Calculated properties

Crystal, Space group, System, Method, Formation enthalpy [eV]
Zr3TeO8, "P-1, #2", "neutral v_Zr, Zr-rich", r2SCAN meta-GGA, 10.71
cobalt manganese vanadium nitride CoMnV5N7, "P3m1, #156", "neutral Va_N, N-rich", r2SCAN meta-GGA, 0.96
Mg3NiO4, Cmmm, "neutral O vacancy, O-rich", r2SCAN+U, 6.34
TiAs2O7, "P2_1/c, #14", "neutral v_O, O-rich", r2SCAN meta-GGA, 1.94
3R-MoS2, -, "neutral v_S, S-rich", r2SCAN+rVV10, 3.06
W8Se11S14, "P-3, #147", "neutral v_W, W-rich", r2SCAN+rVV10, 6.50
B2 RhGa, Pm-3m, "neutral Ga vacancy, Ga-rich", r2SCAN meta-GGA, 0.65
thortveitite-type Mg2As2O7, "C2/m, #12", "neutral v_O, O-rich", r2SCAN meta-GGA, 2.25
FeGa(AsO4)2, "P3_221, #154", "neutral v_O, O-rich", r2SCAN+U, 2.91
titanium tantalum tungsten nitride Ti8TaW11N20, "P4mm, #99", "neutral v_N, N-rich", r2SCAN meta-GGA, 2.51
gallium zirconium nitride Ga2Zr7N7, "P4/nmm, #129", "neutral v_Ga, Ga-rich", r2SCAN meta-GGA, -0.21
zinc nickel oxide Zn2Ni11O13, "Immm, #71", "neutral v_Ni, Ni-rich", r2SCAN+U, 3.49
PbSc2O4, Pnma, "neutral O vacancy, O-rich", r2SCAN meta-GGA, 4.97
Ga2VO4(AsO4), "Amm2, #38", "neutral Va_O, O-rich", r2SCAN meta-GGA, 2.15
silver tantalum oxide AgTaO3, "R-3, #148", "neutral v_O, O-rich", r2SCAN meta-GGA, 4.59
NaSr2SbTe, "P4/nmm, #129", "neutral v_Te, Te-rich", r2SCAN+rVV10, 4.60
Pa2CuAu3, Pmm2, "neutral Cu vacancy, Cu-rich", r2SCAN meta-GGA, 0.58
strontium cadmium arsenide SrCd2As2, "P-3m1, #164", "neutral v_Sr, Sr-rich", r2SCAN+rVV10, 4.49
lanthanum tin oxide La2Sn2O7, "Fd-3m, #227", "neutral v_O, O-rich", r2SCAN+rVV10, 4.89
W-Ni-Pt compound WNiPt, "Pnma, #62", "neutral v_Ni, Ni-rich", r2SCAN meta-GGA, 1.87
Mg4Zn2As2Te3, "I-4m2, #119", "neutral v_Te, Te-rich", r2SCAN+rVV10, 3.47
palladium titanium nitride PdTi39N40, "I4/m, #87", "neutral v_N, N-rich", r2SCAN meta-GGA, 0.46
La4Si4O13, P-1, "neutral Si vacancy, Si-rich", r2SCAN meta-GGA, 1.41
lanthanum cobalt hafnium oxide La2CoHfO6, "P2_1/c, #14", "neutral v_O, O-rich", r2SCAN+U, 6.58